{"compound": "bare Si(100) p(2×2) surface with tilted dimers", "system": "Cl atom (bonded to Si of the surface; one of 2 alike) of reacted ZrCl4 (split into Cl2Zr (on Si) and 2 × Cl (on Si)), coverage 0.85 per nm²", "method": "HSE06 ΔSCF on r²SCAN+rVV10 geometries", "remark": "its lab check passed, but had no case like this; other products may be lower", "Cl 2p3/2 XPS peak position on a binding-energy scale zeroed at the adsorbate-free surface's vacuum level and calibrated with one measured line [eV]": 203.84}